| crystal | space group | case | functional | electronic density of states near the Fermi level (within about 0.4 eV) [states/eV per atom] |
|---|---|---|---|---|
| In₂AlSb₃ | Pmmn, no. 59 | V_In⁰ defect (site 2 of 2), 24-atom cell | DFT-LDA | 0.439 |